PbMn2O6(11-20) slab (P-31m), 4.9 Å thick film
functional: HSE12s
remark: not the ground state; doubtful: this k-mesh is coarse for a metal
CBM depth below vacuum: 6.23 eV

cobalt(II) hexafluoroantimonate (P-1), two-dimensional structure, 2 layers thick
functional: GAM
CBM depth below vacuum: 7.42 eV

manganese dioxide, film with its surfaces parallel to the (001) planes, ~10 Å thick
functional: DFT-r2SCAN
remark: not the ground state
CBM depth below vacuum: 6.95 eV

Pb4CdS5(110) slab (I4), 6.5 Å thick film
functional: DFT-HSE06
CBM depth below vacuum: 2.58 eV

NaCd4P3 (R-3m), (11-20) surface, 4.3 Å film
functional: sX-LDA
CBM depth below vacuum: 3.00 eV

indium oxide(001) slab (C2/m), 19.8 Å thick film
functional: DFT-r2SCAN
CBM depth below vacuum: 5.36 eV
experimental value: In2O3 (Ia-3): electron affinity 4.5 eV

CdClI (P21/m), sheet, 2 layers
functional: HSE06+D3
CBM depth below vacuum: 3.38 eV

MgSn3O4, Va_Mg⁰ in a sheet, 32-atom host supercell
functional: LAK
remark: doubtful
CBM depth below vacuum: 4.35 eV

Ag2ZnIn2S5 (Cm), (010) surface, 7.9 Å film
functional: DFT-r2SCAN
CBM depth below vacuum: 4.40 eV

CsVO3 (Pbcm), (010) surface, 12.1 Å film
functional: DFT-PBEsol
CBM depth below vacuum: 3.04 eV

SnSSe (P63mc), two-dimensional structure, 3 layers thick
functional: LAK
remark: doubtful
CBM depth below vacuum: 5.90 eV

KTlCl4 (I41/a), (001) surface, 7.5 Å film
functional: mBEEF
CBM depth below vacuum: 5.03 eV

thallium nickelate(001) slab (Pnma), 10.4 Å thick film
functional: HISS
remark: doubtful
CBM depth below vacuum: 6.52 eV

YInSnBr6(11-20) slab (P312), 14.8 Å thick film
functional: DFT-HSE06
CBM depth below vacuum: 2.92 eV

Bi2Sb4Se4Te5 (Cm), sheet, 2 layers
functional: rVV10
remark: doubtful
CBM depth below vacuum: 4.84 eV

scheelite-type yttrium orthovanadate(101) slab (I41/a), 4.6 Å thick film
functional: AM05
CBM depth below vacuum: 3.16 eV

SrTl2O2 (R-3m), two-dimensional structure, 1 layer thick
functional: HSE06+D3
CBM depth below vacuum: 2.53 eV

Cs4BeP2(10-10) slab (R-3m), 8.6 Å thick film
functional: DFT-r2SCAN
CBM depth below vacuum: 0.94 eV

tantalum nitride(110) slab (I41md), 13.3 Å thick film
functional: DFT-r2SCAN
CBM depth below vacuum: 2.61 eV

CuBiS2(11-20) slab (R-3m), 6.3 Å thick film
functional: DFT-r2SCAN
CBM depth below vacuum: 4.50 eV

InGa3Se3S, Ga_In⁰ in a sheet, 32-atom host supercell
functional: DFT-r2SCAN
CBM depth below vacuum: 3.92 eV

MgCd3STe3(11-20) slab (R3m), 6.7 Å thick film
functional: DFT-r2SCAN
CBM depth below vacuum: 3.62 eV

YSbS3(010) slab (P21/m), 6.1 Å thick film
functional: HISS
CBM depth below vacuum: 4.13 eV

CsPSSe2(110) slab (Immm), 22.7 Å thick film
functional: SCAN+rVV10
CBM depth below vacuum: 3.31 eV